First-principles data

TiNi4Cu (F-43m), neutral Cu-on-Ni antisite, 24-atom cell; HSE; density of states within about 0.4 eV of the Fermi energy 0.421 states/eV per atom
KNbO3 (R-3), (10-11) surface, 9.1 Å film; HSEsol; calculated Eg 5.47 eV
Pd₂P₂O₇ (C2/c), Au incorporated on the Pd sublattice (Au_Pd) (site 2 of 2), 1 in every 8 substituted; r²SCAN; substitution energy E_sub 1.21 eV
Rh₂Pd intermetallic (I4/mmm), (100) surface plane, thickness t = 8.1 Å; GGA-PBEsol; work function φ 4.80 eV